Calculated properties

Crystal, Space group, System, Functional, Remark, Result
ordered Ta0.5Nb0.5Mo4, "Cmmm, no. 65", +2% (001) biaxial strain, PBEsol, -, lowest optical phonon frequency at Γ (imaginary shown as negative) 103.9 cm⁻¹
NbAl2C2, "R-3m, no. 166", -, HSE06, -, lowest optical phonon frequency at Γ (imaginary shown as negative) 202.9 cm⁻¹
MoGeSi, "C2/c, no. 15", -, PET-OMat-S (machine-learned potential), -, lowest optical phonon frequency at Γ (imaginary shown as negative) 120.7 cm⁻¹
BAl4As5, I-4, -, PBEsol, -, lowest optical phonon frequency at Γ (imaginary shown as negative) 112.9 cm⁻¹; ⟨ε∞⟩ 10.45; direction-averaged n(0) 3.232; double refraction (ne − no) 0.008
InGa3N4, Pmm2, -, HSE06, -, lowest optical phonon frequency at Γ (imaginary shown as negative) 116.8 cm⁻¹
MnCuZn6, "P4/mmm, no. 123", +1% (001) biaxial strain, HSE06, -, lowest optical phonon frequency at Γ (imaginary shown as negative) 62.59 cm⁻¹
Ru2Al3, "I4/mmm, no. 139", shear strain of +1.12% between the [100] and [001] directions, r2SCAN, -, lowest optical phonon frequency at Γ (imaginary shown as negative) 148.2 cm⁻¹
cubic antiperovskite Ca3AuN, -, uniaxially strained by +2.4% along [001], optB88-vdW, -, lowest optical phonon frequency at Γ (imaginary shown as negative) 63.57 cm⁻¹
NaMnSb, P4/nmm, -, PBEsol, not the ground state, lowest optical phonon frequency at Γ (imaginary shown as negative) 36.59 cm⁻¹
Sr2Bi2O7, "Imma, no. 74", -0.5% (010) biaxial strain, PBEsol, -, lowest optical phonon frequency at Γ (imaginary shown as negative) 37.24 cm⁻¹
In3GaSb2As6, P3m1, -, PBEsol, -, lowest optical phonon frequency at Γ (imaginary shown as negative) 29.79 cm⁻¹
Li2ZrCl6, "R-3, no. 148", -, rev-vdW-DF2, -, lowest optical phonon frequency at Γ (imaginary shown as negative) 86.55 cm⁻¹
PdPt2Sb2, R-3m, -, HSE06, -, lowest optical phonon frequency at Γ (imaginary shown as negative) 69.14 cm⁻¹
CsMgSbBr6, "P312, no. 149", at 6 GPa, r2SCAN+D3(BJ), -, lowest optical phonon frequency at Γ (imaginary shown as negative) -48.91 cm⁻¹; ⟨ε∞⟩ 4.070; direction-averaged n(0) 2.017; double refraction (ne − no) -0.068
AsOF, "Pna2_1, no. 33", "uniaxial ε_[001] = +3%, ε⊥ = 0", HSE06+D3(BJ), -, lowest optical phonon frequency at Γ (imaginary shown as negative) 46.89 cm⁻¹
ordered InAs0.75Sb0.25, "R3m, no. 160", -, r2SCAN, -, lowest optical phonon frequency at Γ (imaginary shown as negative) 31.58 cm⁻¹
Zn4Hg2Se4TeS, "Cm, no. 8", -, PET-MAD-S 1.6 (machine-learned potential), -, lowest optical phonon frequency at Γ (imaginary shown as negative) 21.83 cm⁻¹
TiIrCuAl, "F-43m, no. 216", -, PBEsol, -, lowest optical phonon frequency at Γ (imaginary shown as negative) 108.9 cm⁻¹; electron-phonon mass enhancement parameter λ 0.864; electron MFP at 300 K 1.740 nm
SnSTe, "P3m1, no. 156", -, rVV10, -, lowest optical phonon frequency at Γ (imaginary shown as negative) 24.28 cm⁻¹
rutile VO2, P42/mnm, +2% uniaxial strain along [110], PET-OMat-S (machine-learned potential), -, lowest optical phonon frequency at Γ (imaginary shown as negative) 149.8 cm⁻¹
Ba2CaAu, Amm2, -, MACE-MPA-0 (machine-learned potential), doubtful: it relaxed to a cell whose proportions differ from the given one's by over 8%, lowest optical phonon frequency at Γ (imaginary shown as negative) 44.22 cm⁻¹
HfMoGe2, "Imm2, no. 44", -, PET-OMat-S (machine-learned potential), -, lowest optical phonon frequency at Γ (imaginary shown as negative) 90.57 cm⁻¹
AuPN2, "I-42d, no. 122", -, PET-OMat-S (machine-learned potential), -, lowest optical phonon frequency at Γ (imaginary shown as negative) 47.87 cm⁻¹
BaRh2GeAs, "I4mm, no. 107", -, MACE-MPA-0 (machine-learned potential), -, lowest optical phonon frequency at Γ (imaginary shown as negative) 66.46 cm⁻¹
Zn3SnS4, "P4/mmm, no. 123", -, PET-OMAD-S (machine-learned potential), -, lowest optical phonon frequency at Γ (imaginary shown as negative) -79.88 cm⁻¹
Ba2MnZn2Sb2O2, "I4/mmm, no. 139", -, r2SCAN, -, lowest optical phonon frequency at Γ (imaginary shown as negative) 47.21 cm⁻¹
CoPt2Ni, P4/mmm, -, SevenNet-l3i5 (machine-learned potential), -, lowest optical phonon frequency at Γ (imaginary shown as negative) 97.87 cm⁻¹
TaNbAs4, Cm, -, r2SCAN, -, lowest optical phonon frequency at Γ (imaginary shown as negative) 132.6 cm⁻¹
Ti2Ta, "Cmcm, no. 63", -, PBEsol, -, lowest optical phonon frequency at Γ (imaginary shown as negative) 37.75 cm⁻¹
Mg3Ga, "I4/mmm, no. 139", -, r2SCAN, -, lowest optical phonon frequency at Γ (imaginary shown as negative) 126.4 cm⁻¹
La2NCl, "R-3m, no. 166", -, PBEsol, -, lowest optical phonon frequency at Γ (imaginary shown as negative) 108.2 cm⁻¹; phonon-limited in-plane resistivity ρab at 300 K 15.27 μΩ cm; phonon-limited electrical resistivity ρc at 300 K 181.8 μΩ cm; electron-phonon mass enhancement parameter λ 0.155; electron MFP at 300 K 15.27 nm
MnInNO, Pmc21, -, MACE-MPA-0 (machine-learned potential), not the ground state, lowest optical phonon frequency at Γ (imaginary shown as negative) 69.92 cm⁻¹